First-principles data

compound, case, method, remark, result
a parallel bilayer of MoSe2 midway between AbA BcB and AbA CaC stacking, "at +2% biaxial strain, sites lettered from the bottom, anions in capitals", HSE06-D3(BJ) on r²SCAN+rVV10 geometries, "not checked against measurements; sensitive to the layer spacing, which this method didn't relax", energy difference ΔE with respect to the AbA BcB stacking order 31.49 meV per unit cell
parallel bilayer of WSe2 with its upper layer shifted 5/12 of the cell's long diagonal from AbA AbA stacking, "at +4% biaxial strain, sites lettered from the bottom, anions in capitals, AbA BcB is at 1/3", r²SCAN+rVV10, not checked against measurements, energy difference ΔE with respect to the AbA BcB stacking order 9.72 meV per unit cell; distance from the top atomic plane of the lower layer to the bottom atomic plane of the upper layer 3.284 Å; potential step ΔV (upper minus lower vacuum) -39.1 mV